RPBE gives an interstitial F atom in cubic W (Im-3m, No. 229) (remark: not checked against measurements) a relative formation energy of F (most stable site = 0) of 0.78 eV.
GGA-PBEsol predicts that an interstitial F atom in orthorhombic ZrSi2 (zirconium silicide) (Cmcm, No. 63) (remark: not checked against measurements; a host atom left its site as it relaxed) has an E_f − E_f,min for F sites, Zr-rich limit bounded by zero native defect formation energy of 1.96 eV, an E_f − E_f,min for F sites, Si-rich limit bounded by zero native defect formation energy of 1.48 eV and a relative formation energy of F (most stable site = 0) at chemical potentials midway between the two limits of 1.05 eV.
RPBE predicts that off-center F on the Ru site in tetragonal Ru2Al3 intermetallic (I4/mmm, No. 139) (remark: not checked against measurements) has an E_f − E_f,min for F sites, Ru-rich limit bounded by zero native defect formation energy of 0.23 eV, an E_f − E_f,min for F sites, Al-rich limit bounded by zero native defect formation energy of 0.00 eV and a relative formation energy of F (most stable site = 0) at chemical potentials midway between the two limits of 0.00 eV.
r²SCAN predicts that an interstitial F atom in cubic Cu (Fm-3m, No. 225) (remark: not checked against measurements) has a relative formation energy of F (most stable site = 0) of 0.89 eV.